Computed values

Q: What does HSE12s give for orthorhombic Zn2Hg2CdS5 [C222_1] (on the lattice of MgHg2Zn2S5)?
A: The calculated direct gap E_g,dir is 1.645 eV.